Simulation summary

CsRbGe<sub>2</sub>I<sub>6</sub> (space group Pm) | PET-MAD-S 1.6 (machine-learned potential) | lowest optical phonon frequency at Γ (imaginary shown as negative): 15.17 cm^-1
InGa<sub>2</sub>As<sub>3</sub> (space group Imm2), +3% [001] uniaxial strain | GFN1-xTB (tight binding) | lowest optical phonon frequency at Γ (imaginary shown as negative): 37.34 cm^-1
3C-silicon carbide, under uniaxial strain of -1.5% in the [001] direction, other dimensions fixed | vdW-DF-cx | lowest optical phonon frequency at Γ (imaginary shown as negative): 810.3 cm^-1
Hg2Zn2S3Se (space group P3m1) | PET-OMat-S (machine-learned potential) | lowest optical phonon frequency at Γ (imaginary shown as negative): 24.95 cm^-1